Simulation summary

At the RPBE level, Pb at the Σ9 (221)[1-10] symmetric tilt grain boundary in fcc Cu (one solute atom per 0.77 nm²) (remark: the same calculation in r2SCAN missed its lab check) shows a solute segregation energy to the lowest-energy site from a substitutional site in bulk Cu (negative if bound) of -0.48 eV.